{"compound": "bilayer of boron phosphide on WSSe (Se-W-S from the bottom) with its upper layer shifted 5/6 of the cell's long diagonal from AbA Ac stacking", "system": "sites lettered from the bottom, anions in capitals, strained to a common lattice, AbA Ba is at 1/3", "method": "r2SCAN+rVV10", "remark": "not checked against measurements", "stacking energy relative to AbA Ba [meV per unit cell]": 6.84, "interlayer spacing d (between the facing atomic planes) [Å]": 3.601, "out-of-plane potential difference (top minus bottom, in vacuum) [mV]": -604.9}